DFT results

YMg₄Ag₅ intermetallic [P4/mmm] | r2SCAN meta-GGA | R(450 nm): 73 % | R(550 nm): 62 % | R(633 nm): 68 % | R(650 nm): 70 %